crystal; case; theory; remark; Arrhenius activation energy E_a,des for desorption of the intact molecule, T = 250 °C [eV]; log10 of the molecular desorption rate constant in s⁻¹ at 150 °C; log10 of the molecular desorption rate constant in s⁻¹ at 250 °C; log10 of the molecular desorption rate constant in s⁻¹ at 350 °C
amorphous SiO2 surface bearing 4.1 OH groups per nm²; "HfI4 adsorbed on a full inhibitor layer of bis(dimethylamino)dimethylsilane (bound by SiMe2(NMe2)2 + H* → SiC4H12N* + C2H7N; 2.1 per nm²), 1.45 nm² cell"; transition-state theory on ωB97M-V//r2SCAN+rVV10; "not checked against measurements; one patch of a glass that a learned potential made; the slab has a lower form; with estimated vibrations"; 1.15; 4.9; 7.5; 9.3